Simulation summary

We ran r²SCAN on a (01-12)-oriented surface of Ta2CoAl3 (#166) (Ta-terminated, with CoAl beneath) and found that its work function is 3.91 eV.
We ran HSE06 on a cesium vacancy in CsDyS4 (#125) (remark: 4f levels left out) and found that its transition level above valence band (0/-1) is 0.08 eV and its transition level below conduction band (0/-1) is 1.91 eV.
When a (110)-oriented surface of LiNO3·3H2O (#63) (H-terminated, with OH beneath, from the bulk band edges) is calculated with HSE06, the electron affinity is 2.22 eV.
We ran r²SCAN with HSE06 band edges on a fluorine substitutional on oxygen in AgMgVO4 (#62) (4c position, (x, y, z) = (0.38, 0.25, 0.71), μ_i fixed by equilibrium with the crystal's decomposition products) and found that its formation energy with Fermi level in mid gap is 1.39 eV.
We ran r²SCAN on a neutral nickel vacancy in Sm11Ni4In9 (#65) (in the nickel-rich limit) and found that its unrelaxed formation energy is 0.82 eV and its change of net moment without 4f moments is 0.0 μB.
We ran HSE06 on a (011)-oriented surface of Li3Ga(BO3)2 (#2) (Li-terminated, with LiO2 beneath, from the bulk band edges) and found that its electron affinity is 1.19 eV.
When a (001)-oriented surface of CsSmSiS4 (#19) (Cs-terminated, with S beneath, from the bulk band edges) is calculated with r²SCAN+rVV10 (remark: 4f levels left out), the ionization potential is 4.05 eV.
When a (311)-oriented surface of MgAgAs-type ErAuSn (terminated by a half layer of Au, with Er beneath, from the bulk band edges) is calculated with HSE06 (remark: 4f levels left out), the ionization potential is 3.10 eV.